- Sr<sub>3</sub>ZnIn (Cmcm, orthorhombic), (001) surface plane, 8.5 Å thin film: rev-vdW-DF2 density of states within about 0.2 eV of the Fermi level 0.823 states/eV per atom